When HgCu<sub>2</sub>SiTeS<sub>3</sub> (Cm) is calculated with r2SCAN+rVV10, the ρ<sub>calc</sub> is 5.74 g/cm³, the energy relative to competing phases is 85 meV atom⁻¹ and the cohesive energy is 3.57 eV atom⁻¹.
When Ir<sub>5</sub>V (Cmmm) is calculated with DFT-r2SCAN, the cell volume per atom is 13.9 Å³ per atom.
We ran DFT-r2SCAN on Zn<sub>6</sub>RhMn (Fm-3m) and found that its magnetization M is 0.00 μB per atom.
When MoMg<sub>3</sub>O<sub>6</sub> (R3) is calculated with an independent-particle absorption spectrum (r2SCAN, shifted to HSE06's gap) (remark: by direct transitions alone, 0.17 eV above the indirect gap), the photon energy at which the absorption coefficient reaches 1 μm⁻¹ is 4.02 eV.